At the PW91 level, Hf<sub>2</sub>S [P6<sub>3</sub>/mmc, #194] (+1.5% biaxial strain in the (11-20) plane, other dimensions held) shows a DOS within ~0.2 eV of E<sub>F</sub> of 0.438 states/eV per atom. At the r²SCAN+D3(BJ) level, Pb<sub>5</sub>C<sub>4</sub>Ge [P3m1, #156] shows a DOS within ~0.2 eV of E<sub>F</sub> of 0.222 states/eV per atom. At the DFT (PBEsol) level, a freestanding sheet of TiVS<sub>4</sub> shows a DOS within ~0.2 eV of E<sub>F</sub> of 0.578 states/eV per atom, a spin polarisation in the vicinity of the Fermi level of 34.03 % and a largest single-site spin moment (m<sub>max</sub>) of 0.620 μ_B. According to r²SCAN+rVV10, HfPtS2Te2 [Pm] (-2% biaxial strain in the (001) plane) has a DOS within ~0.2 eV of E<sub>F</sub> of 0.192 states/eV per atom.